Calculated properties

r2SCAN-D4//ωB97X-D3(BJ) gives the gas-phase ion-pair formation e⁻ + V(NtBu)Cl3 → V(NtBu)Cl2⁺ + Cl⁻ + e⁻ (remark: not checked against measurements) a 0 K thermochemical limit for the reaction of 8.47 eV. ωB97M-V/SMD//B3LYP-D4 with 12 explicit outer waters and a learned potential's vibrations gives the aqueous conversion of [Co(C10H13N2O8)(H2O)]⁻ (octahedral, quartet, ligand bound by 2 amine N and 3 carboxyl O, protonated at carboxyl O) to [Co(C10H13N2O8)(H2O)]⁻ (pentagonal bipyramidal, quartet, ligand bound by 2 amine N and 4 carboxyl O, protonated at carboxyl O) (ligand, in any protonation state: ethylenediaminetetraacetate) (remark: not checked against measurements; unsure by about 10 kJ/mol) a standard free energy change ΔG° at 25 °C of 14.0 kJ mol⁻¹. DFT (r2SCAN) gives Sn diffusing by the vacancy mechanism in ZrC (zirconium carbide) (space group Fm-3m) (on Zr's site, paired with a vacancy of Zr) (remark: this method missed its lab check; a lower path may be missing) an activation energy of diffusion at a fixed vacancy concentration of 3.26 eV. HSE06-D3(BJ)//r2SCAN+rVV10 gives the vacancy left by removing a top Al atom (originally bonded to 6 F) and 3 F on six-coordinate site of α-AlF3(01-12) (1.92 nm² cell) (remark: not checked against measurements) a change in energy once the other metal atoms can change sites of -0.40 eV. r2SCAN+rVV10 gives the band of the twist of CH2 bonded to two C (mixed with the wag of CH2 bonded to two C; C-C stretch of CH2 bonded to two C; the higher in wavenumber of 2 such; 2 modes per cell) at the reacting site after the step Ru(chd)(CO)3 → Ru(chd)(CO)2* + CO (chd = 1,3-cyclohexadiene) on hydroxylated α-Al2O3(0001), with 15.3 bridging OH per nm² (1.4 nm² cell) (remark: such values missed their lab check in r2SCAN+rVV10; the product may have lower forms) a mean harmonic wavenumber weighted by IR intensity of 1271 1/cm. r2SCAN+rVV10 predicts that the reaction O-H* + SiCl4 → O-SiCl3* + HCl (first ligand exchange) on wurtzite ZnO(10-10), hydroxylated with 3.0 nm⁻² terminal OH, 3.0 nm⁻² bridging OH and 3.0 nm⁻² H2O (1.34 nm² cell) (remark: a surface atom is also pulled from its site) has a new Si-O bond length in the product of 1.81 Å. HISS + one-dimensional multiphonon theory with HSE06 coupling gives C on O's site next to interstitial H in bixbyite In2O3 (space group Ia-3) (net spin 1 μB at charge +2 and 0 μB at charge +1) (remark: it has rearranged away from the named sites; one charge is never the lowest (negative U); other routes probably dominate; such values missed their lab check badly, and real capture can be far faster) a direct multiphonon electron capture cross-section at room temperature, charge state +2 of 8.3e-15 cm². hybrid DFT (HSE06) gives O interstitial near the Ge(001) interface with Al2O3 (6.3 Å into the amorphous Al2O3 from interface 2, the lower (001) face of Ge against Al2O3, bonded to 1 Al + 1 O at charge 0) (remark: one site in one model; shallow levels aren't counted) an equilibrium charge state for any Fermi level position in the Ge gap of 0.00 e. r2SCAN+rVV10 predicts that a C atom (bonded to 2 H, C and Al; one of 3 alike) of intact adsorbed AlEt3 on Si(100)-(2×1), with one NH2 and one H on each dimer, and every NH2 on the same side of the row (coverage 0.85 per nm²) has a d_C-H of 1.10 Å, a carbon–carbon bond length of 1.53 Å, a d_C-Al of 1.99 Å and a height above the topmost non-hydrogen atom of the adsorbate-free surface of 2.4 Å. HSE06 on r2SCAN geometries gives a Zn atom (bonded to 5 O; to 4 O without the defect; 2.62 Å from the defect) (the higher in coupling of 2 such) at interstitial H (charge +1; as a hydroxyl; nearest metals Ga at 2.3 Å, Zn at 2.6 Å, Zn at 2.6 Å, Ga at 3.0 Å and Zn at 3.3 Å) in amorphous gallium-zinc oxide (2:1 Ga:Zn) (remark: such values missed their lab check; a learned potential made the glass) a C_Q (e²qQ/h) of ⁶⁷Zn of 33.6 MHz. RPBE//rev-vdW-DF2 predicts that Pt(cyclo-CCHCHCHCH)(CH3)3 adsorbed on the Pt(111) surface (remark: the same calculation in rev-vdW-DF2 missed its lab check; an adsorbate's ring lies on the surface, and has nearly left its metal; a pose with a barely broken bond is lower; some starts fell apart, so it may be short-lived) has a formation energy relative to Pt(s), CH4(g) and H2(g) of 9.98 eV. hybrid DFT (HSE06) predicts that an O vacancy in amorphous In-Ga-Zn oxide (In:Ga:Zn = 10:1:1) (mean over 7 sites with 4 In around the O site) (remark: a learned potential made the glass; not checked against measurements; the RPA puts such levels lower in energy; leaves out sites that trap nothing; some of its traps are shallow in r2SCAN, and may ionise in a larger cell) has an EC − ε(+2/0) after any downhill hop in each charge state of -0.74 eV.